Q: What does HSE give for a (110) surface slab of Mn$_4$FePtNi$_4$ (around 9 Å in thickness, indices relative to the ordered structure's axes, outermost Mn exchanged for Cr)?
A: The work function φ is 4.0 eV.

Task: estimate the r2SCAN+SOC result for the (100) BaRu$_2$Ge$_2$ surface [Fddd] (thickness t = 11.0 Å) (remark: doubtful: it includes the strain energy of another functional's geometry).
Answer: γ$_{surf}$ 1.4 J m-2

Q: What does r²SCAN give for the (110) Sr$_5$Ca surface [P4/mmm] (thickness t = 13.1 Å)?
A: The electronic density of states near the Fermi level (within about 0.2 eV) is 1.457 states/eV per atom.

Q: What does HSE give for Mg2Zn6SeSTe6 [Cm]?
A: The unit-cell parameter a is 28.05 Å, the b is 4.294 Å, the c is 7.433 Å, the D$_{calc}$ is 4.907 g/cm³, the nearest-neighbor distance averaged over all atoms is 2.570 Å and the β (conventional cell) is 95.04 °.

Q: What does HSEsol give for a neutral Ni vacancy (site 4 of 4) in Sc3Ni7P4 [C2/m] (28-atom cell)?
A: The electronic density of states near the Fermi level (within about 0.4 eV) is 0.398 states/eV per atom.

Task: estimate the HISS result for the (010) Sr$_2$AgGe$_2$ surface [C2/m] (thickness t = 9.3 Å) (remark: doubtful: it includes the strain energy of another functional's geometry).
Answer: γ$_{surf}$ 0.9 J m-2

Q: What does GGA-PBEsol give for SrCaIr$_2$In$_8$ [Pmm2]?
A: The mean atomic volume is 23 A^3/atom.

Task: estimate the r²SCAN result for neutral V$_{\mathrm{Ir}}$ (site 2 of 2) in NbWIr$_6$ [P-6m2] (24 atoms/cell).
Answer: average outward relaxation of the first-neighbor shell around the defect -0.024 Å and largest displacement magnitude among host-lattice atoms 0.076 Å